{"compound": "hafnium nitride HfN", "space_group": "Fm-3m, #225", "system": "Br interstitial defect, minimum-energy Br_N kick-out configuration, Br adjacent to 4 N and 6 Hf, N host atoms displaced from lattice sites, Br from Br2 gas", "method": "r2SCAN", "remark": "not checked against measurements; the small cell strains the interstitial, raising its energy", "heat of solution without zero-point correction [eV]": 10.04, "solution energy E_sol including zero-point energy [eV]": 10.08}
{"compound": "interstitial Mn in OSG (SiCOH) (a quarter of bridging linkages CH2)", "system": "charge state q = +2, electron chemical potential at midgap, average over the cells' most stable sites", "method": "PBEsol on r2SCAN geometries", "remark": "not checked against measurements; the glass is a bond-switching model", "solution energy with respect to elemental bulk Mn [eV]": 4.33, "dissolution energy with respect to a free Mn atom [eV]": -0.22}